DFT results

Th2TlH4 [I4/mcm] by r2SCAN → unscreened Drude plasma energy 3.33 eV, smallest principal Drude plasma energy ħω_p 2.95 eV, lowest plasmon frequency 9.81 eV, Q_LSP (−ε′/ε″) at 633 nm 0.04, solar energy absorption of an opaque layer 47 %, luminous transmittance of a 10 nm thick film 24 %
YTiAsO [P4/nmm] by r2SCAN → unscreened Drude plasma energy 3.25 eV, smallest principal Drude plasma energy ħω_p 0.40 eV, lowest plasmon frequency 1.27 eV, threshold photon energy ħω_ib for interband absorption 0.32 eV, above-plasmon transparency window width 0.05 eV, solar energy absorption of an opaque layer 65 %
Sc8P3Se4S [R-3m] by r2SCAN → unscreened Drude plasma energy 3.83 eV, smallest principal Drude plasma energy ħω_p 3.06 eV, lowest plasmon frequency 18.32 eV, solar energy absorption of an opaque layer 56 %, luminous transmittance of a 10 nm thick film 62 %, hyperbolic window width 0.30 eV
Y3IrPd2In3 [P-62m] by r2SCAN → unscreened Drude plasma energy 3.81 eV, smallest principal Drude plasma energy ħω_p 3.51 eV, lowest plasmon frequency 12.79 eV, solar energy absorption of an opaque layer 43 %, luminous transmittance of a 10 nm thick film 32 %, hyperbolic window width 0.00 eV
Rh2IrPt [P4/mmm] by r2SCAN → unscreened Drude plasma energy 7.75 eV, smallest principal Drude plasma energy ħω_p 6.77 eV, Q_LSP (−ε′/ε″) at 633 nm 1.0, solar energy absorption of an opaque layer 17 %, luminous transmittance of a 10 nm thick film 11 %, hyperbolic window width 0.00 eV
Pd2TeSe3 [C2/m] by r2SCAN+rVV10 → unscreened Drude plasma energy 4.26 eV, smallest principal Drude plasma energy ħω_p 3.87 eV, lowest plasmon frequency 5.26 eV, Q_LSP (−ε′/ε″) at 633 nm 0.51, solar energy absorption of an opaque layer 30 %, luminous transmittance of a 10 nm thick film 18 %
CaAg3Ga2 [Cmmm] by r2SCAN → unscreened Drude plasma energy 6.07 eV, smallest principal Drude plasma energy ħω_p 5.13 eV, lowest plasmon frequency 10.66 eV, Q_LSP (−ε′/ε″) at 633 nm 0.67, solar energy absorption of an opaque layer 30 %, luminous transmittance of a 10 nm thick film 32 %
SrRuRhSb2 [I-4m2] by r2SCAN → unscreened Drude plasma energy 3.62 eV, smallest principal Drude plasma energy ħω_p 3.13 eV, lowest plasmon frequency 12.03 eV, solar energy absorption of an opaque layer 48 %, luminous transmittance of a 10 nm thick film 32 %, hyperbolic window width 0.00 eV
CaRh2Al [P4/mmm] by r2SCAN → unscreened Drude plasma energy 5.29 eV, smallest principal Drude plasma energy ħω_p 5.16 eV, lowest plasmon frequency 14.28 eV, Q_LSP (−ε′/ε″) at 633 nm 0.36, solar energy absorption of an opaque layer 39 %, luminous transmittance of a 10 nm thick film 31 %
TaRhPt2 [I4/mmm] by r2SCAN → unscreened Drude plasma energy 3.65 eV, smallest principal Drude plasma energy ħω_p 3.43 eV, solar energy absorption of an opaque layer 43 %, luminous transmittance of a 10 nm thick film 16 %, hyperbolic window width 0.00 eV, ⟨ε_2^inter⟩ (800–2500 nm) 35
Ti4ZnC2 [Cmcm] by r2SCAN → unscreened Drude plasma energy 3.13 eV, smallest principal Drude plasma energy ħω_p 2.31 eV, lowest plasmon frequency 16.31 eV, solar energy absorption of an opaque layer 50 %, luminous transmittance of a 10 nm thick film 29 %, hyperbolic window width 0.00 eV
Ti5AlSb2 [I4/mcm] by r2SCAN → unscreened Drude plasma energy 2.44 eV, smallest principal Drude plasma energy ħω_p 1.78 eV, lowest plasmon frequency 18.36 eV, solar energy absorption of an opaque layer 47 %, luminous transmittance of a 10 nm thick film 32 %, hyperbolic window width 0.00 eV
eta-Ti3NiAl2O by r2SCAN → unscreened Drude plasma energy 1.76 eV, lowest plasmon frequency 17.10 eV, Q_LSP (−ε′/ε″) at 633 nm 0.03, solar energy absorption of an opaque layer 45 %, luminous transmittance of a 10 nm thick film 29 %, ⟨ε_2^inter⟩ (800–2500 nm) 40
VIrAl2 [Fm-3m] by r2SCAN → unscreened Drude plasma energy 5.18 eV, lowest plasmon frequency 21.35 eV, solar energy absorption of an opaque layer 52 %, luminous transmittance of a 10 nm thick film 47 %, ⟨ε_2^inter⟩ (800–2500 nm) 12
CrNi [P4/mmm] by r2SCAN → unscreened Drude plasma energy 4.16 eV, smallest principal Drude plasma energy ħω_p 3.72 eV, lowest plasmon frequency 10.92 eV, solar energy absorption of an opaque layer 39 %, luminous transmittance of a 10 nm thick film 10 %, hyperbolic window width 0.00 eV
SrRhPdSi2 [I-4m2] by r2SCAN → unscreened Drude plasma energy 4.55 eV, smallest principal Drude plasma energy ħω_p 4.38 eV, lowest plasmon frequency 15.41 eV, Q_LSP (−ε′/ε″) at 633 nm 0.44, solar energy absorption of an opaque layer 41 %, luminous transmittance of a 10 nm thick film 43 %